{"formula": "Zn₁₅CdO₁₆", "sg": "#8", "xc": "r²SCANh", "ρ [g cm⁻³]": 5.85, "formation energy with respect to competing phases [meV atom⁻¹]": 10}
{"formula": "RhBi₂₄Sb₇Se₄₈", "sg": "#8", "xc": "r²SCAN+rVV10", "ρ [g cm⁻³]": 6.96, "formation energy with respect to competing phases [meV atom⁻¹]": 46, "cohesive energy Ec [eV per atom]": 3.07}
{"formula": "Ca2BiCrO6", "sg": "P21/c", "xc": "r²SCAN+rVV10", "ρ [g cm⁻³]": 6.03, "formation energy with respect to competing phases [meV atom⁻¹]": 104, "cohesive energy Ec [eV per atom]": 5.16}
{"formula": "AlNi₂Ge₃", "sg": "#20", "xc": "r2SCAN", "ρ [g cm⁻³]": 7.01, "formation energy with respect to competing phases [meV atom⁻¹]": 50, "cohesive energy Ec [eV per atom]": 4.34, "density of states at the Fermi energy [per eV per atom]": 0.22}
{"formula": "La15Ni20P20O10Cl", "sg": "I4", "case": "no spin", "xc": "r2SCAN", "ρ [g cm⁻³]": 6.22, "cohesive energy Ec [eV per atom]": 5.45, "density of states at the Fermi energy [per eV per atom]": 0.397}
{"formula": "In₃Sr₅", "sg": "#140", "xc": "r2SCAN", "ρ [g cm⁻³]": 4.09, "formation energy with respect to competing phases [meV atom⁻¹]": 9, "cohesive energy Ec [eV per atom]": 2.48, "density of states at the Fermi energy [per eV per atom]": 0.72}
{"formula": "Sc₈Te", "sg": "#139", "xc": "PBEsol", "ρ [g cm⁻³]": 3.93, "formation energy with respect to competing phases [meV atom⁻¹]": 92, "density of states at the Fermi energy [per eV per atom]": 1.45}
{"formula": "TiGdNaO₄", "sg": "#57", "xc": "r2SCAN", "ρ [g cm⁻³]": 5.49, "formation energy with respect to competing phases [meV atom⁻¹]": 13, "cohesive energy Ec [eV per atom]": 6.24}
{"formula": "SrV6O11", "sg": "Ama2", "xc": "r²SCAN+U", "ρ [g cm⁻³]": 4.95, "formation energy with respect to competing phases [meV atom⁻¹]": 6}
{"formula": "AgSbBr₄", "sg": "#15", "xc": "r²SCAN+rVV10", "ρ [g cm⁻³]": 5.02, "formation energy with respect to competing phases [meV atom⁻¹]": 15, "cohesive energy Ec [eV per atom]": 2.53}
{"formula": "AgInTe2", "sg": "I-42d", "xc": "r²SCAN+rVV10", "ρ [g cm⁻³]": 5.92, "formation energy with respect to competing phases [meV atom⁻¹]": -26, "cohesive energy Ec [eV per atom]": 3.01, "lab value": "density = 6.12 g/cm³ (chalcopyrite, X-ray), cohesive energy = 2.68 eV per atom (heat of atomization)"}
{"formula": "CuRh₅La₈", "sg": "#82", "xc": "r2SCAN", "ρ [g cm⁻³]": 7.63, "formation energy with respect to competing phases [meV atom⁻¹]": 5, "cohesive energy Ec [eV per atom]": 5.10, "density of states at the Fermi energy [per eV per atom]": 0.27}
{"formula": "Ca₃SrO₄", "sg": "#65", "xc": "r2SCAN", "ρ [g cm⁻³]": 3.86, "formation energy with respect to competing phases [meV atom⁻¹]": 29, "cohesive energy Ec [eV per atom]": 5.55}
{"formula": "TiPb₁₅O₁₇", "sg": "#25", "xc": "r2SCAN", "ρ [g cm⁻³]": 8.78, "formation energy with respect to competing phases [meV atom⁻¹]": 6, "cohesive energy Ec [eV per atom]": 4.32}
{"formula": "Cu₂Rh₃", "sg": "#166", "xc": "r2SCAN", "ρ [g cm⁻³]": 11.12, "formation energy with respect to competing phases [meV atom⁻¹]": 53, "cohesive energy Ec [eV per atom]": 4.77, "density of states at the Fermi energy [per eV per atom]": 1.13}
{"formula": "In₂Fe₃Mn", "sg": "#65", "xc": "r2SCAN", "ρ [g cm⁻³]": 8.15, "formation energy with respect to competing phases [meV atom⁻¹]": 189, "cohesive energy Ec [eV per atom]": 3.51, "density of states at the Fermi energy [per eV per atom]": 0.49}
{"formula": "Ta₄MnC₂S₄", "sg": "#10", "xc": "r²SCAN+rVV10", "ρ [g cm⁻³]": 9.26, "formation energy with respect to competing phases [meV atom⁻¹]": 18, "cohesive energy Ec [eV per atom]": 6.92, "density of states at the Fermi energy [per eV per atom]": 0.26}
{"formula": "PdBa₂", "sg": "#62", "xc": "r2SCAN", "ρ [g cm⁻³]": 5.56, "formation energy with respect to competing phases [meV atom⁻¹]": 81, "cohesive energy Ec [eV per atom]": 3.10, "density of states at the Fermi energy [per eV per atom]": 0.77}
{"formula": "Sn₃Li₄O₈", "sg": "#166", "xc": "r2SCAN", "ρ [g cm⁻³]": 5.00, "formation energy with respect to competing phases [meV atom⁻¹]": 56, "cohesive energy Ec [eV per atom]": 4.55}
{"formula": "Mg8Zr16N23Se", "sg": "Pm", "case": "no spin", "xc": "r2SCAN", "ρ [g cm⁻³]": 5.98, "cohesive energy Ec [eV per atom]": 6.21, "density of states at the Fermi energy [per eV per atom]": 0.185}
{"formula": "Zn₂CdMgSe₄", "sg": "#121", "xc": "r²SCAN+rVV10", "ρ [g cm⁻³]": 4.90, "formation energy with respect to competing phases [meV atom⁻¹]": 22, "cohesive energy Ec [eV per atom]": 3.11}
{"formula": "ScY₂N₃", "sg": "#164", "xc": "r²SCAN+rVV10", "ρ [g cm⁻³]": 5.44, "formation energy with respect to competing phases [meV atom⁻¹]": 51, "cohesive energy Ec [eV per atom]": 6.61}
{"formula": "FeMg₇Si₄O₁₆", "sg": "#2", "xc": "r²SCAN+U", "ρ [g cm⁻³]": 3.38, "formation energy with respect to competing phases [meV atom⁻¹]": 1}
{"formula": "Sc2Te3", "sg": "R-3m", "xc": "r²SCAN+rVV10", "ρ [g cm⁻³]": 5.24, "cohesive energy Ec [eV per atom]": 4.57, "lab value": "Sc2Te3 (phase not stated): density = 5.29 g/cm³, cohesive energy = 4.38 eV per atom (heats of formation)"}
{"formula": "TcSc₂", "sg": "#139", "xc": "r2SCAN", "ρ [g cm⁻³]": 5.17, "formation energy with respect to competing phases [meV atom⁻¹]": 7, "cohesive energy Ec [eV per atom]": 4.97, "density of states at the Fermi energy [per eV per atom]": 1.00}
{"formula": "Ru₂LaAsN", "sg": "#63", "xc": "r2SCAN", "ρ [g cm⁻³]": 8.83, "formation energy with respect to competing phases [meV atom⁻¹]": 27, "cohesive energy Ec [eV per atom]": 5.59, "density of states at the Fermi energy [per eV per atom]": 0.48}
{"formula": "MnSr₂Cl₆", "sg": "#14", "xc": "r²SCAN+U+rVV10", "ρ [g cm⁻³]": 3.26, "formation energy with respect to competing phases [meV atom⁻¹]": 3}
{"formula": "Nb₃InO₉", "sg": "#4", "xc": "r2SCAN", "ρ [g cm⁻³]": 5.66, "formation energy with respect to competing phases [meV atom⁻¹]": 58, "cohesive energy Ec [eV per atom]": 6.29}
{"formula": "Zr₅LiTe₁₀", "sg": "#2", "xc": "r²SCAN+rVV10", "ρ [g cm⁻³]": 6.09, "formation energy with respect to competing phases [meV atom⁻¹]": 0, "cohesive energy Ec [eV per atom]": 4.62, "density of states at the Fermi energy [per eV per atom]": 0.34}
{"formula": "PtBa₈O₂", "sg": "#12", "xc": "r2SCAN", "ρ [g cm⁻³]": 3.95, "formation energy with respect to competing phases [meV atom⁻¹]": 15, "cohesive energy Ec [eV per atom]": 3.72, "density of states at the Fermi energy [per eV per atom]": 0.63}
{"formula": "NiHg₂K₂Br₈", "sg": "#12", "xc": "r²SCAN+rVV10", "ρ [g cm⁻³]": 5.11, "formation energy with respect to competing phases [meV atom⁻¹]": 46, "cohesive energy Ec [eV per atom]": 2.53}
{"formula": "Hf7ZrO16", "sg": "P1", "xc": "r2SCAN", "ρ [g cm⁻³]": 9.90, "formation energy with respect to competing phases [meV atom⁻¹]": 20, "cohesive energy Ec [eV per atom]": 7.76}